Simulation summary

| compound | space group | system | method | δIS (Sn, rel. to CaSnO3 or SnO2) [mm/s] | Sn quadrupole splitting [mm/s] | principal EFG component Vzz at the Sn site [×10²¹ V/m²] | Sn quadrupolar asymmetry parameter ηQ |
|---|---|---|---|---|---|---|---|
| La5Zn2Sn | I4/mcm | 119Sn Mössbauer spectrum | r2SCAN | 1.85 | 1.02 | -12.3 | 0.00 |